With r²SCAN+rVV10, we obtain for the band of the Hf-O stretch of O bonded to Hf and Ta (one mode per cell) at the reacting site after the step Ta-O-H* + HfCl4 → Ta-O-HfCl3* + HCl (earlier: TaCl5 binds at O-H and loses Cl as HCl, then H2O replaces the grafted group's Cl with OH, releasing HCl (four times)) on α-cristobalite SiO2(101) with 4.9 single silanols per nm² (1.6 nm² cell) (remark: the product may have lower forms) an average length of the bonds undergoing the stretching vibration of 2.004 Å, a bond-parallel Cartesian force constant k_∥ between the two bonded atoms of 12.8 eV/Å² and an assigned motion's contribution to the vibrational band of 39 %.